{"compound": "TaCu2Al", "space_group": "P4/mmm", "method": "PET-OMat-S (machine-learned potential)", "arithmetic mean of the Voigt and Reuss shear moduli [GPa]": 64.44, "aggregate Young's modulus Y (VRH) [GPa]": 169.3, "elastic stiffness constant C11 [GPa]": 204.2, "elastic stiffness constant C12 [GPa]": 121.8, "elastic stiffness constant C13 [GPa]": 134.0, "elastic stiffness constant C33 [GPa]": 175.8}
{"compound": "Cu2HgCl3I", "space_group": "P1", "method": "GFN1-xTB (tight binding)", "arithmetic mean of the Voigt and Reuss shear moduli [GPa]": 8.44, "aggregate Young's modulus Y (VRH) [GPa]": 22.05, "Γ-point frequency of the computational cell's topmost phonon branch [cm-1]": 252.0, "Poisson's ratio (Voigt–Reuss–Hill average)": 0.306, "longitudinal sound velocity vl (polycrystalline) [km s⁻¹]": 2.497, "polycrystalline transverse sound velocity [km s⁻¹]": 1.319}